Relaxed structures from a DFT study of randomly placed Al atoms on Si sites in CoSi2 (Fm-3m); 5.8 per 100 lattice sites, or 9% of the Si sites

They can include metastable forms, forms that only their symmetry keeps from distorting, and reference structures, such as a clean host or a free molecule. Many lattices were held, and may come from another functional. Learned potentials proposed many of the starting structures, and made any amorphous part.

A periodic cell (12 Al, 69 Co and 126 Si atoms), relaxed in PBEsol with the lattice free:
207
Lattice="5.3301 -8.0181 8.0268 -10.6563 -8.0035 -2.6637 7.9899 -7.9939 -10.6744" pbc="T T T"
Co -2.667 -15.985 -13.309
Si -1.296 -14.696 -11.995
Co -2.659 -13.41 -10.738
Co 0.002 -16.023 -10.642
Co 2.617 -13.375 -10.611
Co 5.351 -10.611 -10.604
Si -1.326 -17.345 -9.304
Si 1.337 -17.345 -9.313
Si -3.995 -14.679 -9.327
Si -1.335 -14.674 -9.32
Si 1.318 -14.7 -9.3
Si 3.991 -14.68 -9.323
Al -1.319 -12.005 -9.328
Si 1.318 -11.997 -9.321
Si 3.986 -12.001 -9.321
Si 6.65 -11.997 -9.312
Si 3.971 -9.317 -9.322
Si 6.669 -9.308 -9.297
Co 0.015 -18.669 -7.974
Co -2.662 -16.01 -7.983
Co 2.672 -16.014 -7.982
Co -5.369 -13.383 -7.964
Co 5.314 -13.335 -7.99
Co 2.656 -10.666 -7.99
Co -2.714 -10.634 -7.967
Co 5.305 -7.991 -7.997
Co 0.036 -13.382 -7.942
Co 7.953 -10.627 -7.942
Si -1.332 -17.341 -6.654
Si -3.996 -14.674 -6.662
Si -1.336 -14.68 -6.651
Si 3.998 -14.672 -6.656
Si -6.673 -12.002 -6.669
Si -4.007 -12.017 -6.659
Si -1.336 -12.007 -6.657
Si 1.339 -12.009 -6.654
Si 3.989 -11.997 -6.661
Si 6.648 -12.003 -6.652
Si 9.329 -11.999 -6.65
Si -4.03 -9.313 -6.663
Al -1.29 -9.342 -6.669
Si 1.332 -9.334 -6.664
Si 3.986 -9.333 -6.662
Si 3.979 -6.662 -6.671
Si 1.332 -20.006 -6.641
Si 4.002 -20.02 -6.627
Si 1.34 -17.343 -6.645
Si 3.982 -17.324 -6.631
Si 1.354 -14.691 -6.639
Si 6.641 -14.647 -6.64
Si 6.629 -9.307 -6.644
Co 2.67 -18.674 -5.313
Co 0.003 -16.008 -5.323
Co 5.316 -15.99 -5.306
Co -2.664 -13.347 -5.323
Co 2.677 -13.342 -5.326
Co 7.956 -13.302 -5.282
Co -5.312 -10.702 -5.292
Co 0.045 -10.71 -5.276
Co 5.316 -10.661 -5.331
Co -2.66 -8.003 -5.343
Co 2.663 -7.999 -5.328
Si 1.341 -20.022 -3.99
Si 3.998 -20.014 -3.977
Si 6.667 -20.028 -3.974
Si -1.349 -17.327 -4.009
Si 1.338 -17.339 -3.994
Si 3.999 -17.344 -3.979
Si 6.654 -17.294 -3.978
Si 9.327 -17.342 -3.972
Si -3.996 -14.678 -4.002
Si -1.332 -14.679 -3.998
Si 1.338 -14.678 -3.998
Si 3.995 -14.661 -3.982
Si 6.66 -14.668 -3.978
Si 9.321 -14.673 -3.989
Si 11.998 -14.671 -3.97
Si -6.672 -12.006 -3.99
Si -3.986 -12.015 -3.995
Si -1.335 -12.014 -3.99
Si 1.357 -12.03 -3.979
Si 4.005 -12.008 -3.998
Si 6.637 -11.98 -3.985
Si 9.33 -12 -3.99
Si -9.327 -9.322 -3.978
Si -6.664 -9.319 -4.011
Si -4.004 -9.338 -3.99
Si -1.335 -9.346 -3.995
Si 1.346 -9.339 -3.99
Si 3.995 -9.332 -4
Si 6.661 -9.342 -3.997
Al -3.999 -6.683 -3.962
Si -1.306 -6.686 -4.019
Si 1.324 -6.673 -4.002
Si 3.98 -6.687 -3.98
Al 1.335 -3.99 -3.998
Co -0.029 -18.645 -2.71
Co 5.368 -18.643 -2.686
Co -2.677 -16.006 -2.676
Co 2.668 -16.005 -2.666
Co 0.003 -13.352 -2.666
Co -5.32 -13.334 -2.671
Co 5.331 -13.331 -2.658
Co 10.653 -13.34 -2.662
Co -2.676 -10.678 -2.665
Co 2.683 -10.678 -2.669
Co 7.99 -10.672 -2.663
Co -7.969 -10.64 -2.688
Co 0.005 -8.017 -2.663
Co 5.336 -8.011 -2.671
Co 7.995 -15.999 -2.644
Co -5.373 -8.046 -2.605
Co -2.544 -5.366 -2.617
Co 2.682 -5.377 -2.62
Si -1.326 -17.328 -1.351
Si -4.014 -14.69 -1.354
Al 1.308 -20.033 -1.328
Si 6.675 -17.353 -1.316
Si 1.332 -17.348 -1.335
Si 3.993 -17.346 -1.321
Si -1.347 -14.676 -1.342
Si 1.346 -14.669 -1.347
Si 4.012 -14.685 -1.333
Si 6.67 -14.654 -1.339
Si 9.333 -14.674 -1.322
Si 11.95 -14.687 -1.321
Si -6.644 -11.992 -1.341
Si -4.007 -12.001 -1.323
Si -1.354 -12.034 -1.35
Si 1.346 -12.017 -1.343
Si 4.002 -12.007 -1.336
Si 6.672 -12.011 -1.328
Si 9.321 -12.01 -1.338
Si -6.678 -9.366 -1.293
Si -4.001 -9.352 -1.321
Si -9.33 -9.347 -1.312
Si -1.347 -9.343 -1.34
Si 1.36 -9.331 -1.348
Si 4.008 -9.345 -1.339
Si 6.66 -9.339 -1.34
Si -6.67 -6.679 -1.307
Si -4.002 -6.673 -1.305
Si -1.33 -6.739 -1.313
Si 1.316 -6.677 -1.322
Si 4.038 -6.669 -1.339
Al -4.002 -4.003 -1.302
Si -1.331 -3.956 -1.3
Si 1.321 -4 -1.326
Co -0.001 -10.681 -0.088
Co 0.022 -15.969 -0.04
Co 5.378 -15.983 -0.023
Co -2.72 -13.381 -0.03
Co 2.679 -13.35 -0.014
Co 8.003 -13.348 0.001
Co -5.325 -10.674 0.022
Co 5.335 -10.677 -0.01
Co -2.675 -8.029 0.017
Co 2.712 -7.968 -0.04
Co -0.059 -5.371 -0.027
Si -1.364 -14.695 1.329
Si 1.343 -14.677 1.336
Si 3.99 -14.693 1.323
Si 6.683 -14.689 1.341
Al -1.35 -12.002 1.334
Si 1.343 -12.014 1.331
Si 4.016 -12.026 1.325
Si 6.654 -12.027 1.319
Si 9.336 -12.02 1.335
Si -1.345 -9.367 1.336
Al 1.331 -9.335 1.34
Si 4.024 -9.321 1.311
Si 6.656 -9.337 1.327
Si -1.358 -6.673 1.346
Si 1.338 -6.669 1.342
Si 4.007 -6.67 1.335
Al -1.338 -17.344 1.35
Si -4.009 -14.678 1.358
Si -6.642 -12.006 1.371
Si -4.008 -12.018 1.355
Si -3.999 -9.353 1.358
Al 1.321 -4.01 1.352
Co 5.317 -13.386 2.639
Co 7.991 -10.677 2.594
Co -2.712 -15.979 2.726
Co -0.027 -13.393 2.651
Co -5.322 -13.345 2.712
Co -2.712 -10.657 2.728
Co 2.77 -10.67 2.662
Co -0.084 -8.002 2.681
Co 5.336 -7.999 2.666
Co 2.755 -5.333 2.684
Si -1.334 -14.691 4.037
Si -1.334 -12.022 4.027
Al 1.345 -11.987 4.008
Si 4.029 -12.025 4.032
Si -1.362 -9.33 4.015
Si 1.341 -9.34 4.018
Si 4.016 -9.331 4.015
Si 6.659 -9.341 4.008
Al 1.337 -6.673 4.018
Si 4.017 -6.687 4.035
Si -4.013 -14.672 4.053
Co -2.66 -13.366 5.374
Co -0.068 -10.61 5.368
Co 5.301 -10.625 5.403
Co 2.715 -8.044 5.397
Si 3.999 -9.34 6.745

A periodic cell (12 Al, 69 Co and 126 Si atoms), relaxed in PBEsol with the lattice free:
207
Lattice="7.9976 7.997 -5.3491 -10.652 7.9925 -2.6639 -0.0066 7.9995 13.3666" pbc="T T T"
Si -3.985 14.651 -6.661
Si -1.329 14.666 -6.658
Co 7.99 8.003 -5.318
Co -0.04 10.624 -5.306
Co -2.652 13.324 -5.335
Si 3.995 6.647 -3.994
Si -3.986 9.331 -3.991
Si -1.34 9.311 -3.983
Si 1.333 9.317 -4.002
Al 3.994 9.318 -4.003
Si 6.655 9.328 -3.997
Si -6.658 11.988 -3.981
Si -3.978 11.995 -3.998
Si -1.329 11.995 -4.002
Si 1.326 12.01 -4.017
Si 4.015 12.009 -4.024
Si -3.975 14.627 -3.984
Si -1.321 14.668 -4.023
Si 1.335 14.675 -4.005
Co 2.664 5.316 -2.655
Co -0.038 7.947 -2.695
Co -5.303 8.01 -2.66
Co -7.989 10.662 -2.651
Co -2.654 10.665 -2.669
Co 2.663 10.744 -2.678
Co -5.31 13.307 -2.658
Co -0.003 13.345 -2.686
Co -2.65 15.985 -2.69
Co 5.368 7.948 -2.634
Si 6.666 9.328 -1.35
Si -1.327 12.007 -1.352
Si 1.333 14.67 -1.356
Si -3.987 17.326 -1.392
Si -1.33 17.318 -1.35
Si -4.001 4.002 -1.321
Si -1.348 4.022 -1.333
Si 1.332 3.998 -1.323
Si 1.312 6.641 -1.343
Si 4.006 6.645 -1.332
Si -6.639 6.694 -1.315
Si -3.986 6.671 -1.33
Si -1.342 6.664 -1.326
Si -9.324 9.336 -1.32
Si -6.651 9.327 -1.33
Si -3.975 9.334 -1.329
Si -1.328 9.329 -1.333
Al 1.33 9.331 -1.332
Si 3.991 9.323 -1.342
Si -6.647 11.985 -1.324
Si -3.982 11.984 -1.33
Si 1.31 12.013 -1.335
Si 3.997 12.015 -1.346
Si -3.973 14.652 -1.349
Si -1.33 14.658 -1.347
Co 5.365 10.707 -0.057
Co -2.629 2.693 -0.022
Co -0.016 5.322 0.003
Co -5.292 5.384 0.041
Co 2.66 7.905 0.001
Co -7.987 8.013 0.008
Co -2.66 8.002 0.008
Co -5.313 10.65 -0.005
Co -0.042 10.712 0.03
Co -2.648 13.326 -0.011
Co 2.656 13.347 -0.02
Co -5.225 15.999 -0.007
Co 0.001 15.992 -0.025
Co -2.692 18.62 -0.038
Si -1.337 3.997 1.349
Si 1.307 3.981 1.321
Si 4.018 6.643 1.347
Si -1.347 6.651 1.317
Si 1.321 6.651 1.346
Si -9.325 9.326 1.339
Si -6.649 9.335 1.335
Si -3.99 9.328 1.341
Si -1.333 9.339 1.337
Si 1.331 9.333 1.328
Al 3.99 9.338 1.325
Si -9.321 11.986 1.346
Si -6.649 11.977 1.339
Si -3.965 11.973 1.304
Si 1.319 12.024 1.325
Si 4.006 12.013 1.291
Si 6.659 11.998 1.324
Si -3.967 14.64 1.346
Si 1.309 14.647 1.311
Al -6.651 14.659 1.318
Si -1.332 14.673 1.319
Si 3.996 14.658 1.321
Si -1.32 17.317 1.326
Si 1.352 17.298 1.312
Si -3.98 6.69 1.357
Si -1.347 12.011 1.356
Si -3.986 17.333 1.351
Al -1.342 19.979 1.354
Co 2.628 5.277 2.637
Co -0.045 7.963 2.636
Co 5.328 13.328 2.648
Co 2.633 15.938 2.641
Co -0.002 2.668 2.677
Co -2.66 5.343 2.672
Co -5.326 8.01 2.678
Co -7.99 10.648 2.67
Co -2.665 10.664 2.676
Co 2.665 10.77 2.663
Co -5.24 13.246 2.669
Co -0.019 13.351 2.668
Co -2.647 15.996 2.669
Co 0.075 18.58 2.68
Co -2.743 21.393 2.689
Si -1.323 4.015 3.981
Si -3.998 6.667 4.003
Si -1.334 6.668 4.007
Si 1.332 6.664 4.002
Si -6.66 9.329 4.012
Si -3.986 9.325 4.01
Si -1.339 9.327 4.01
Si 4.001 9.341 3.994
Al 1.318 9.355 3.98
Si -9.337 11.972 3.987
Si -6.645 11.974 4.007
Si -3.972 11.972 4.042
Si -1.339 12.009 4
Si 1.308 12.026 4.015
Si 4.006 12.015 4.008
Si 6.657 12 3.988
Si 4.002 14.645 4.007
Al -6.616 14.662 4.011
Si -3.976 14.664 4.009
Si -1.338 14.663 4.016
Si 1.325 14.654 4.016
Si 6.645 14.672 3.967
Si -6.651 17.347 4.017
Si -3.972 17.344 3.966
Si -1.323 17.319 4.023
Si 1.351 17.286 4.042
Si -3.996 19.988 4.032
Al -1.33 19.983 4.041
Co -0.009 5.325 5.333
Co -2.666 7.987 5.342
Co -5.314 10.642 5.348
Co 5.336 10.683 5.334
Co -8.014 13.285 5.308
Co 2.632 8.039 5.379
Co -0.044 10.711 5.374
Co -2.658 13.33 5.351
Co 2.667 13.33 5.352
Co 5.379 15.93 5.392
Co -0.009 15.973 5.363
Co -5.238 16.079 5.355
Co -2.713 18.6 5.396
Co 2.67 18.638 5.366
Co 0.002 21.415 5.359
Si -1.345 6.647 6.656
Si 1.321 6.665 6.676
Si -3.993 9.311 6.688
Si -1.346 9.332 6.671
Si 1.314 9.361 6.697
Si -6.646 11.984 6.692
Si -3.997 11.992 6.678
Si -1.338 12.025 6.69
Si 1.325 12.009 6.687
Si 4.017 12.012 6.669
Si 1.312 14.637 6.677
Si 3.997 14.647 6.699
Si -9.326 14.663 6.69
Al -6.658 14.666 6.71
Si -3.988 14.655 6.691
Si -1.346 14.663 6.701
Si -6.657 17.341 6.702
Si -1.335 17.309 6.695
Si 1.32 17.317 6.704
Si 4.003 17.303 6.697
Si -3.991 19.986 6.709
Si -1.337 19.992 6.691
Al 1.322 20.001 6.705
Si 6.656 14.656 6.755
Si -4 17.332 6.766
Co -0.048 7.972 7.972
Co -2.636 10.693 7.988
Co 2.697 10.723 7.996
Co -0.009 13.329 8.026
Co 5.325 13.315 8.047
Co 2.624 15.934 7.998
Co -2.666 15.989 8.046
Co -5.277 13.292 8.062
Co -7.992 16.01 8.118
Co -5.326 18.674 8.057
Al -3.977 9.298 9.357
Si -1.336 9.326 9.363
Al 1.323 9.336 9.351
Si -6.66 11.995 9.375
Si -3.986 11.966 9.387
Si -1.344 11.999 9.363
Si 1.32 11.999 9.365
Si 3.994 11.999 9.385
Si -1.351 14.637 9.353
Si 1.326 14.644 9.374
Si -9.356 14.679 9.365
Si -6.63 14.654 9.377
Si -3.998 14.664 9.373
Si -6.652 17.343 9.385
Co -0.045 10.701 10.738
Co -2.674 13.332 10.701
Si -1.338 9.325 12.042
Si 1.302 9.347 12.06

A periodic cell (12 Al, 69 Co and 126 Si atoms), relaxed in PBEsol with the lattice free:
207
Lattice="10.6819 -2.6727 7.9907 2.6623 13.3391 0.0028 -5.3397 2.6736 13.3165" pbc="T T T"
Si 1.347 1.347 1.341
Si 1.338 4.002 1.337
Al 1.324 6.661 1.339
Si 1.315 9.324 1.338
Al 3.99 12.004 1.362
Co -0.04 2.71 2.638
Co 2.753 0.007 2.681
Co 2.7 5.3 2.708
Co 5.335 7.988 2.683
Co 2.611 10.625 2.712
Si -1.332 1.343 4.002
Al 1.331 1.343 4.008
Si 4.014 1.357 4.029
Si 1.33 3.999 4.012
Si 3.998 4.007 4.044
Si 1.323 6.655 4.001
Si 4.005 6.663 4.008
Si 6.676 6.66 4.002
Si 1.307 9.315 4.025
Si 3.998 9.33 3.999
Si 6.675 9.326 4.004
Si 1.32 12.01 4.004
Si 3.979 12.02 3.994
Si 6.692 12.001 4.009
Co 5.344 0.002 5.34
Co -0.015 5.33 5.334
Co 5.348 5.339 5.335
Co 2.665 7.99 5.321
Co 8.051 7.961 5.292
Co -0.011 10.67 5.336
Co 5.311 10.7 5.292
Co 2.696 2.704 5.396
Co 2.619 13.314 5.373
Si 9.317 1.322 6.641
Si -1.359 6.658 6.638
Si 1.339 6.656 6.65
Si 3.993 9.342 6.641
Si 4.022 12.022 6.646
Si 6.674 -1.33 6.661
Si -1.345 1.343 6.659
Si 1.329 1.332 6.671
Si 4.014 1.33 6.667
Si 6.673 1.339 6.651
Si -1.349 4.006 6.657
Si 1.319 4.008 6.668
Si 4.031 4.017 6.683
Si 6.679 4 6.654
Si 9.342 3.961 6.654
Si 3.994 6.658 6.652
Si 6.684 6.667 6.667
Si 9.352 6.659 6.661
Si 1.339 9.335 6.653
Al 6.68 9.332 6.661
Si 9.328 9.314 6.682
Si 1.303 11.998 6.672
Si 6.678 11.997 6.664
Co -0.023 7.962 7.938
Co 2.694 10.712 7.948
Co 10.614 -2.597 8.005
Co 2.686 -0.001 7.987
Co 7.991 0.015 7.99
Co 10.648 2.615 7.956
Co -0.015 2.677 7.985
Co 5.355 2.666 7.986
Co 2.669 5.327 7.985
Co 8.05 5.29 7.959
Co 5.259 7.993 7.988
Co 10.669 7.992 8.005
Co 8.048 10.704 8.036
Co -0.018 13.343 7.985
Si 6.692 -1.317 9.341
Si 9.318 -1.309 9.339
Si -1.354 1.347 9.298
Si 1.333 1.333 9.296
Si 4.033 1.318 9.304
Si 6.672 1.34 9.329
Si 9.324 1.346 9.317
Si -1.336 4.031 9.291
Si 1.33 4.003 9.316
Si 4.009 3.997 9.312
Si 6.685 3.996 9.323
Si 9.346 3.984 9.328
Si 3.994 6.648 9.337
Si -1.357 6.691 9.293
Si 1.346 6.674 9.314
Al 6.681 6.664 9.324
Si 9.335 6.66 9.333
Si -1.328 9.333 9.308
Al 1.334 9.335 9.315
Si 3.994 9.347 9.326
Si 6.684 9.318 9.314
Si 9.352 9.335 9.337
Si 12.004 9.33 9.336
Si -1.349 12.008 9.316
Si 1.315 11.998 9.309
Si 4.011 12.002 9.317
Si 6.675 12.012 9.33
Co 2.706 2.624 10.6
Co -2.637 2.718 10.609
Co -0.041 5.383 10.604
Co -2.666 8.01 10.646
Co 5.376 10.643 10.628
Co 2.631 13.366 10.592
Co 5.35 0.005 10.659
Co 8.005 2.661 10.664
Co 5.315 5.288 10.683
Co 10.633 5.349 10.702
Co 2.699 7.974 10.693
Co 8.046 8.037 10.702
Co -0.042 10.697 10.68
Co 10.677 10.679 10.667
Si 1.33 1.332 11.97
Si 4.01 1.337 11.982
Si 6.676 1.334 11.992
Si 9.339 1.334 11.989
Si -3.997 4.016 11.991
Si -1.332 4.018 11.981
Al 1.335 4.004 11.956
Si 3.987 3.981 11.995
Si 6.672 3.991 11.986
Si 9.33 3.985 11.996
Si -1.335 6.68 11.978
Si 1.316 6.675 11.989
Si 4.047 6.681 11.977
Si 6.675 6.667 11.986
Si 9.326 6.671 12.008
Si -1.346 9.34 11.986
Si 1.324 9.332 11.981
Si 4.008 9.345 11.991
Si 6.678 9.344 11.993
Si 9.363 9.35 12.005
Si -1.343 12.033 11.987
Si 1.349 11.99 11.961
Al 3.997 12.009 11.98
Si 6.673 12.012 11.989
Si 9.343 12.013 11.989
Al -1.332 14.701 11.995
Si 1.315 14.66 11.958
Co 8.011 0.001 13.316
Co -0.066 2.611 13.31
Co 5.342 2.666 13.315
Co 7.994 5.322 13.316
Co -2.659 5.356 13.316
Co 2.736 5.412 13.313
Co -0.021 8.013 13.318
Co 5.349 8.01 13.32
Co -2.651 10.705 13.29
Co 8.02 10.678 13.313
Co 0.063 13.271 13.333
Co 5.366 13.378 13.346
Co 2.625 10.634 13.358
Si 6.676 1.337 14.639
Si -1.33 4.024 14.646
Al 1.32 4.027 14.647
Si 4.009 4.009 14.646
Si 6.659 4.005 14.646
Si 9.353 6.642 14.63
Si -1.34 6.684 14.649
Si 1.326 6.681 14.644
Si 6.671 6.666 14.639
Si 4.002 9.327 14.645
Si 6.684 9.343 14.639
Si 9.341 9.339 14.644
Si 3.988 12.025 14.633
Si 6.679 12.008 14.638
Si 9.356 11.996 14.638
Si 1.33 1.338 14.651
Si 4.019 1.349 14.661
Si 4.025 6.691 14.669
Si -1.349 9.346 14.659
Si 1.307 9.318 14.666
Si -1.346 12.004 14.668
Si 1.345 11.985 14.691
Si 1.33 14.65 14.669
Co 5.383 -0.03 15.941
Co 8.045 7.964 15.932
Co 5.307 10.702 15.927
Co 2.671 2.674 15.988
Co 7.994 2.676 15.964
Co 5.347 5.343 15.982
Co -0.039 5.394 16.021
Co 2.663 8.002 15.98
Co 2.673 13.332 15.997
Si 1.335 1.338 17.321
Al 4.023 1.319 17.328
Si 6.672 1.347 17.307
Si 1.319 4.007 17.31
Si 4.01 4.01 17.312
Si 6.678 4.01 17.307
Si 1.336 6.683 17.317
Si 3.996 6.659 17.304
Si 6.686 6.668 17.307
Si 4.019 9.321 17.29
Al 6.663 9.324 17.291
Si 4.012 12 17.309
Si 6.663 12.006 17.306
Si 9.341 12.006 17.316
Co 2.656 5.337 18.631
Co 7.996 10.675 18.646
Co 5.376 2.714 18.679
Co 5.306 7.958 18.666
Co 5.293 13.311 18.684
Si 3.985 1.361 19.968
Si 6.703 4.018 19.986
Si 6.678 6.663 19.978
Si 6.66 9.336 19.978
Si 6.664 12.006 19.99
